Computed values

LaFI2, 2D sheet, parallel bilayer, I-on-La stacking | HSE06+D3 | calculated E_g (direct) 3.800 eV | binding energy per unit area between the two layers 0.139 J m-2